Simulation summary

GGA-PBEsol run on AlCuTe2, neutral Te vacancy (site 1 of 2) in a sheet, 36-atom host supercell finished: ionization energy = 4.58 eV
GGA-PBEsol run on B2GaTa5 (Fmmm, #69), N substitutional on B, 1 of 8 replaced finished: mean density of states in a window of roughly ±0.4 eV centred on EF = 0.427 states/eV per atom
r²SCAN run on BGe3Nb5 (P63/mcm, #193), Sb substitutional on Ge, x_Sb = 8.33% finished: mean density of states in a window of roughly ±0.4 eV centred on EF = 0.482 states/eV per atom
r²SCAN+rVV10 run on FeNi6Pt2(100) slab (C2/m, #12), thickness t = 7.7 Å (remark: doubtful: it includes the strain energy of another functional's geometry) finished: surface energy = 2.72 J/m^2